Simulation summary

Q: What does LDA give for a (100) slab of beta-AgAlO₂ (8.0 Å film) (remark: doubtful: it includes the strain energy of another functional's geometry)?
A: The surface energy per unit area is 1.55 J/m².

Task: estimate the PET-OMat-S (machine-learned potential) result for a (110) slab of Ni₈In (space group I4/mmm) (10.7 Å film).
Answer: surface energy per unit area 2.44 J/m²

Q: What does LDA give for a (10-10) slab of WNi₂ (space group P6/mmm) (3.5 Å film)?
A: The total magnetic moment per atom is 0.44 Bohr magnetons per atom.

Q: What does HISS give for Ti₅Sn₄ (space group P6₃/mcm)?
A: The mean density of states in a window of roughly ±0.4 eV centred on E_F is 0.505 states/eV per atom.

Task: estimate the GGA-PBEsol result for the Ir_Rh defect (5-fold site) in HfRh₆Si₄ (space group P-6m2) (1 in 18).
Answer: mean density of states in a window of roughly ±0.4 eV centred on E_F 0.402 states/eV per atom

Q: What does HSE06 give for the Va_Se× defect (next to 4 Zn) in CdZn₃Se₂Te₂ (space group R3m) (32-atom cell, from the pure elements)?
A: The formation energy E_f is 3.56 eV.

Task: estimate the r²SCAN result for a (010) slab of Sc₂Fe₂CSn₂ (space group C2/m) (5.1 Å film).
Answer: theoretical band gap 0.00 eV

Task: estimate the optB88-vdW result for a (100) slab of BaMn₂PAs (space group I4mm) (3.8 Å film).
Answer: total magnetic moment per atom 1.13 Bohr magnetons per atom